Within r2SCAN, the (101) facet of Ni₂Rh₄Ti₂B [I4/mmm] (13.2 Å thick film) is found to have a workfunction of 5.23 eV. The (110) facet of Mo₂GeSi₃ [P4mm] (9.1 Å thick film) was studied in PBEsol, where its workfunction equals 4.30 eV. The (11-20) surface of Na6AsBi [P-6m2] (13.1 Å film) was studied in PBEsol (remark: doubtful), where its workfunction equals 3.49 eV. A (100)-oriented film of Ni₄Pt₂Co₃ (about 11 Å thick, orientation given in the ordered crystal's axes, with ruthenium in place of the outermost nickel) was studied in PBEsol, where its workfunction equals 4.68 eV. The (11-20) facet of InPdPtLa [R3m] (9.2 Å thick film) was studied in r2SCAN+SOC, where its workfunction equals 3.86 eV. Within r2SCAN, the (110) surface of rock-salt SnAs [Fm-3m] (8.1 Å film) is found to have a workfunction of 4.95 eV. Within r2SCAN, a (110)-oriented film of ZnPd₂Sc₃ (film thickness ~9 Å) is found to have a workfunction of 3.62 eV. The (110) facet of PdPt₂ [I4/mmm] (7.8 Å thick film) was studied in HSE06, where its workfunction equals 5.46 eV.